DFT results

Calculations on the (11-20) surface of Ni3Ag3Sn2 [R-3m] (6.5 Å film) with r2SCAN+rVV10 yield a work function of 4.67 eV.
With HSE06, we obtain for the (100) surface of Zr3GeO [Cmcm] (thickness t = 7.0 Å) a work function of 3.04 eV.